Calculated properties

## Co4Ni3Ag in P-4m2, Al_Co (site 3 of 3), site fraction 1/16
DFT-r2SCAN results
a: 3.618 Å
c-axis lattice parameter: 7.054 Å
mean distance between the dopant and its 12 nearest neighbours: 2.565 Å
ΔV/V (per-atom volumes): 0.621 %

## Cs3F2Cl in P-3m1, (10-10) surface plane, 11.4-Å-thick slab
DFT-r2SCAN results
ionization potential (IP): 5.59 eV

## Cs2KIrF6 in Fm-3m, (110) surface plane, 6.4-Å-thick slab
optPBE-vdW results
ionization potential (IP): 3.69 eV

## BiSbP2Te6 in Cm
OFR2 results
remark: doubtful: it includes the strain energy of another functional's geometry
E_form: 0.01 eV per atom

## Li4IrO4 in I4/m
DFT-r2SCAN results
remark: not the ground state; doubtful
CBM effective mass: 5.07 m₀

## In3Se4 in C2/m, (110) surface plane, 3.8-Å-thick slab
DFT-PBEsol results
remark: doubtful: a missing or small moment may come from starting with too little spin, or none
density of states within about 0.2 eV of the Fermi energy: 0.794 states/eV per atom

## LaY3Hf4O14 in R-3m
DFT-PBEsol results
CBM effective mass: 0.65 m₀

## FeIr2Pd in R-3m, (11-20) surface, 8.1 Å film
DFT-HSE06 results
remark: doubtful
vacuum work function: 4.56 eV

## LiInI4O12 in P-1, sheet, 1 layer
optB88-vdW results
ionization potential (IP): 7.19 eV

## CaAu2Zn5 in Immm, C_i^0, periodic cell with 24 atoms
DFT-r2SCAN results
density of states within about 0.4 eV of the Fermi energy: 0.322 states/eV per atom

## Zn2GeO4 in R-3
DFT-r2SCAN results
a: 14.25 Å
c-axis lattice parameter: 9.515 Å
expt.: a = 14.233, c = 9.526 Å (undoped, XRD Rietveld refinement)

## Ag2S3 in Fdd2, (010) surface plane, 12.3-Å-thick slab
HISS results
ionization potential (IP): 6.32 eV

## Hf3RuZn2 in P4/mmm
DFT-r2SCAN results
density of states within about 0.2 eV of the Fermi energy: 0.289 states/eV per atom

## bismuth dioxide (BiO2) in C2/c, P_Bi (6-fold site), site fraction 1/12
DFT-PBEsol results
remark: doubtful: it relaxed to a cell whose proportions differ from the given one's by over 8%
substitution energy: -2.65 eV

## RaPdO2 in Cmcm
DFT-PBEsol results
calculated largest E_g near the Fermi energy: 0.629 eV
calculated energy gap between occupied and unoccupied states: 0.629 eV

## Y2NiAl4Si2 in I4/mmm
DFT-HSE06 results
calculated band-gap energy: 0.00 eV

## rhombohedral barium cerate, (11-20) surface plane, 9.4-Å-thick slab
DFT-r2SCAN results
average distance from each atom to its closest neighbor: 2.275 Å
slab thickness between the outermost nuclei: 8.072 Å
minimum distance between any two atoms: 2.039 Å

## In2Au2Sn in P-3m1, Cu substituting for Au, 1 in 12
PET-OMat-S (machine-learned potential) results
substitution energy: 0.73 eV

## La2ZnIrO6 in P21/c, (010) surface, 5.7 Å film
DFT-HSE06 results
calculated band-gap energy: 1.72 eV

## rock-salt magnesium selenide in Fm-3m
LAK results
hole effective mass m_h* harmonically averaged over directions: 0.442 m₀

## WTiO4 in P21212, (100) surface plane, 7.0-Å-thick slab
PBEsol+DMFT results
largest paramagnetic-state d-shell local moment at long times: 0.187 μB
highest instantaneous on-site magnetic moment of the d electrons: 1.289 μB
mass enhancement factor: 1.106

## In8P3AsSb4 in Pm, V_In^0 (site 3 of 8), 32-atom supercell, referenced to the pure elements
r²SCAN+SOC results
remark: doubtful: it includes the strain energy of another functional's geometry
energy of formation: 3.09 eV

## L21 TaCo2Al, Ir_Co, site fraction 1/16
BEEF-vdW results
density of states within about 0.4 eV of the Fermi energy: 0.463 states/eV per atom
spin polarization near the Fermi level: 3.10 %
total magnetization of the cell: 15.89 μB
maximum local spin moment: 1.097 μB

## CsAgTeS3 in P21/c, (001) surface plane, 8.2-Å-thick slab
DFT (LDA) results
ionization potential (IP): 5.09 eV